compound, symmetry, functional, result
HfCoNiGa, F-43m, r2SCAN, "unsigned on-site spin magnetic moment (Co, w/ SOC) 1.46 μB; unsigned on-site spin magnetic moment (Ni, w/ SOC) 0.60 μB; net spin magnetic moment including spin–orbit interaction 1.98 μB per formula unit"
orthorhombic Mn3Se8Ta2, Pbam, r2SCAN, "unsigned on-site spin magnetic moment (Mn, w/ SOC) 3.35 μB; unsigned on-site spin magnetic moment (Ta, w/ SOC) 0.30 μB; net spin magnetic moment including spin–orbit interaction 9.01 μB per formula unit"
rhombohedral GdNaSTe, R3m, r2SCAN+rVV10, "unsigned on-site spin magnetic moment (Gd, w/ SOC) 6.95 μB"
trigonal CuF6Os, P-31c, r2SCAN, "unsigned on-site spin magnetic moment (Cu, w/ SOC) 0.45 μB; unsigned on-site spin magnetic moment (Os, w/ SOC) 1.17 μB; net spin magnetic moment including spin–orbit interaction 2.90 μB per formula unit"
tetragonal F8Li2PaSr, I-4, r2SCAN, "unsigned on-site spin magnetic moment (Pa, w/ SOC) 0.75 μB; net spin magnetic moment including spin–orbit interaction 0.93 μB per formula unit"
monoclinic NpO6V2, C2/m, r2SCAN+U, "unsigned on-site spin magnetic moment (Np, w/ SOC) 2.52 μB; unsigned on-site spin magnetic moment (V, w/ SOC) 0.83 μB; net spin magnetic moment including spin–orbit interaction 4.87 μB per formula unit"
tetragonal CrHf2Si2, P4/mbm, r2SCAN, "unsigned on-site spin magnetic moment (Cr, w/ SOC) 2.56 μB"
monoclinic BrCl3H2Np2, Pm, r2SCAN+rVV10, "unsigned on-site spin magnetic moment (Np, w/ SOC) 3.17 μB"
monoclinic S4SrTl2U, P2/m, r2SCAN+rVV10, "unsigned on-site spin magnetic moment (U, w/ SOC) 1.79 μB"
orthorhombic NSbSnY4, Cmcm, r2SCAN+rVV10, "unsigned on-site spin magnetic moment (Y, w/ SOC) 0.13 μB; net spin magnetic moment including spin–orbit interaction 1.55 μB per formula unit"
Ra2CrUO6, Fm-3m, r2SCAN+U, "unsigned on-site spin magnetic moment (Cr, w/ SOC) 2.50 μB; unsigned on-site spin magnetic moment (U, w/ SOC) 0.82 μB; net spin magnetic moment including spin–orbit interaction 2.05 μB per formula unit"
Fe2Ni6Au, C2/m, r2SCAN, "unsigned on-site spin magnetic moment (Fe, w/ SOC) 3.16 μB; net spin magnetic moment including spin–orbit interaction 10.29 μB per formula unit"
monoclinic AsCuO6Sb, C2/c, r2SCAN+U, "unsigned on-site spin magnetic moment (Cu, w/ SOC) 0.76 μB"
trigonal FeInIrO6, P-31c, r2SCAN+U, "unsigned on-site spin magnetic moment (Fe, w/ SOC) 4.01 μB; unsigned on-site spin magnetic moment (Ir, w/ SOC) 0.90 μB"
CePuAs2, P4/mmm, r2SCAN+rVV10, "unsigned on-site spin magnetic moment (Ce, w/ SOC) 0.84 μB; unsigned on-site spin magnetic moment (Pu, w/ SOC) 4.63 μB"
hexagonal Fe3InSn2, P6/mmm, r2SCAN, "unsigned on-site spin magnetic moment (Fe, w/ SOC) 2.53 μB"